Calculated properties

With HSE06, we obtain for CaAgO₂ (calcium silver oxide) (P4/mmm, #123) (on the lattice of SrAgO2) an average DOS within approximately ±0.2 eV of the Fermi level of 0.129 states/eV per atom. With N12, we obtain for BaMnGa₂Ge (barium manganese gallium germanide) (P4/mmm, #123) (+2.4% biaxial strain in the (100) plane) an average DOS within approximately ±0.2 eV of the Fermi level of 0.455 states/eV per atom, a ΔE vs. the undeformed cell of 15.88 meV per atom and a half-trace of the in-plane stress tensor (compression negative) of 5.034 GPa. Calculations on EuLaZn3In (P3m1) with HSE03 yield an average DOS within approximately ±0.2 eV of the Fermi level of 0.596 states/eV per atom, a spin polarisation in the vicinity of the Fermi level of -7.56 %, a Hill shear modulus of 22.23 GPa, an isotropic Young's modulus in the Voigt–Reuss–Hill (VRH) scheme of 56.32 GPa, an elastic constant C11 of 89.39 GPa and an elastic constant C12 of 25.08 GPa. Calculations on intermetallic Sr₂CuAl (R3m, #160) with HSE06 yield an average DOS within approximately ±0.2 eV of the Fermi level of 0.734 states/eV per atom and an average band velocity magnitude at EF of 4.010 10⁵ m/s. With r²SCAN+SOC, we obtain for intermetallic W₄Ag (I4/m, #87) (remark: doubtful: the average over energy may be far from the value at the Fermi level itself, and can even change the other way) an average DOS within approximately ±0.2 eV of the Fermi level of 0.683 states/eV per atom. Calculations on NiGaP (F-43m) with LDA yield an average DOS within approximately ±0.2 eV of the Fermi level of 0.288 states/eV per atom, an average band velocity magnitude at EF of 6.414 10⁵ m/s, a Hill shear modulus of 39.18 GPa, an isotropic Young's modulus in the Voigt–Reuss–Hill (VRH) scheme of 108.3 GPa, an elastic constant C11 of 190.0 GPa and an elastic constant C12 of 134.1 GPa. With LDA, we obtain for V₂TiMoSi₄ (vanadium titanium molybdenum silicide) (Pmm2, #25) an average DOS within approximately ±0.2 eV of the Fermi level of 0.647 states/eV per atom. With HSE06, we obtain for rock-salt aluminium phosphide an average DOS within approximately ±0.2 eV of the Fermi level of 0.246 states/eV per atom and an average band velocity magnitude at EF of 6.892 10⁵ m/s. Calculations on BaCuSn (P-6m2) with r²SCAN yield an average DOS within approximately ±0.2 eV of the Fermi level of 0.737 states/eV per atom and an average band velocity magnitude at EF of 4.067 10⁵ m/s. With N12, we obtain for intermetallic AlScGa (P6₃/mmc, #194) (on the lattice of MgScGa) an average DOS within approximately ±0.2 eV of the Fermi level of 0.722 states/eV per atom. Calculations on gamma-molybdenum monocarbide (+1% biaxial strain in the (0001) plane) with AM05 yield an average DOS within approximately ±0.2 eV of the Fermi level of 0.213 states/eV per atom, an average band velocity magnitude at EF of 5.765 10⁵ m/s, a ΔE vs. the undeformed cell of 4.683 meV per atom and a half-trace of the in-plane stress tensor (compression negative) of 7.750 GPa. Calculations on intermetallic CrMoPt₈ (P4/m, #83) with r²SCAN yield an average DOS within approximately ±0.2 eV of the Fermi level of 1.022 states/eV per atom, a spin polarisation in the vicinity of the Fermi level of 9.49 % and a highest spin moment of any atom of 3.113 μ_B. With r²SCAN+D3(BJ)-ATM, we obtain for TiVMo2O6 (R3) (+2.4% biaxial strain in the (0001) plane) (remark: doubtful: the cells may be in different spin or electronic states, so their differences needn't come from the stated change) an average DOS within approximately ±0.2 eV of the Fermi level of 0.334 states/eV per atom, a spin polarisation in the vicinity of the Fermi level of 69.65 %, a highest spin moment of any atom of 1.486 μ_B, a ΔE vs. the undeformed cell of 50.70 meV per atom and a half-trace of the in-plane stress tensor (compression negative) of 1.292 GPa. Calculations on BaGa2Sn3 (P6/mmm) with r²SCAN (remark: doubtful) yield an average DOS within approximately ±0.2 eV of the Fermi level of 0.426 states/eV per atom. With r²SCAN-L, we obtain for intermetallic AgCu₂Ga (P4/mmm, #123) an average DOS within approximately ±0.2 eV of the Fermi level of 0.296 states/eV per atom and an average band velocity magnitude at EF of 10.60 10⁵ m/s. With HSEsol, we obtain for ZrTa₂NbSi₂ (zirconium tantalum niobium silicide) (Cm, #8) an average DOS within approximately ±0.2 eV of the Fermi level of 0.476 states/eV per atom.